{"formula": "Co1 Nb1 O6 V1", "sg": "P1", "xc": "DFT (r2SCAN)", "magnetic moment per atom [μ_B/atom]": 0.33}
{"formula": "Cd2 Pb1 Se3", "sg": "Imm2", "xc": "DFT (r2SCAN)", "mean atomic volume [Å³ per atom]": 32.1}
{"formula": "As2 Ca1 Mg1 Rb2", "sg": "P4̄m2", "xc": "DFT (r2SCAN)", "ρ [g/cm³]": 3.358, "mean nearest-neighbour (NN) spacing [Å]": 3.112, "unit-cell edge length a [Å]": 4.862, "length of lattice vector c [Å]": 8.059, "average Rb-site bond length (14 nearest neighbors) [Å]": 3.893}
{"formula": "Hf3 Mg1 N4", "sg": "Pm3̄m", "xc": "DFT (r2SCAN)", "Hill-averaged Poisson ratio": 0.204, "longitudinal sound velocity vl (polycrystalline) [km/s]": 6.818, "polycrystalline shear wave velocity [km/s]": 4.157, "Debye temperature from elastic constants [K]": 611.4}
{"formula": "Z phase (NbCrN)", "case": "-1% uniaxial strain along [001]", "xc": "r2SCAN+SOC", "calculated Eg [eV]": 0.00}
{"formula": "I1 O2 Sb1 Zn1", "sg": "P2₁/m", "xc": "DFT (r2SCAN)", "remark": "doubtful: it relaxed to a cell whose proportions differ from the given one's by over 8%", "hole effective mass mh* harmonically averaged over directions [mₑ]": 0.926, "VRH shear modulus G [GPa]": 14.13, "VRH-averaged elastic modulus E [GPa]": 35.70, "Hill-averaged Poisson ratio": 0.264, "longitudinal sound velocity vl (polycrystalline) [km/s]": 2.894}
{"formula": "Al2 Mo5 V1", "sg": "P4̄m2", "xc": "DFT-PBEsol", "electronic density of states near the Fermi level (within about 0.2 eV) [states/eV per atom]": 0.344, "VRH shear modulus G [GPa]": 127.3, "VRH-averaged elastic modulus E [GPa]": 322.5, "elastic constant C11 [GPa]": 447.8, "elastic constant C12 [GPa]": 123.0, "elastic constant C13 [GPa]": 125.4}
{"formula": "Au3 Ga1", "sg": "Pm3̄m", "xc": "hybrid DFT (HSE06)", "calculated Eg [eV]": 0.00}
{"formula": "Ti4 W1", "sg": "I4/m", "xc": "AM05", "calculated Eg [eV]": 0.00}
{"formula": "MnSc2S2Se2", "sg": "P1", "xc": "PBEsol+SOC", "highest spin magnetic moment among all atomic sites [μ_B]": 4.212, "magnitude of the largest atomic orbital magnetic moment [μ_B]": 0.009}
{"formula": "ordered AgInZrTe₁.₅Se₁.₅", "sg": "Pm", "xc": "hybrid DFT (HSE06)", "remark": "doubtful: it includes the strain energy of another functional's geometry", "ΔH_mix relative to AgInZrTe₃ (P21/m) and AgInZrSe₃ (P21/m) [meV/atom]": 27.86}
{"formula": "Br6 In1 K1 Sr2", "sg": "R3", "xc": "hybrid DFT (HSE06)", "calculated smallest valence-to-conduction band gap at the same k-point [eV]": 4.473, "hole effective mass mh* harmonically averaged over directions [mₑ]": 6.328}